Calculated properties

At the WC level, Mn5Fe2Ni3 in P4/mmm, tetragonal (remark: doubtful: it includes the strain energy of another functional's geometry) shows a formation energy from the elements of 0.06 eV atom⁻¹.
At the PET-OMat-S (machine-learned potential) level, AuBiS in P1 shows a modulus of rigidity (Hill average) of 8.36 GPa, an E_VRH of 22.63 GPa, a Hill-averaged Poisson ratio of 0.353, an aggregate compressional wave velocity VP of 2.079 km/s, an aggregate shear-wave velocity VS of 0.991 km/s and a θD from elastic constants of 108.7 K.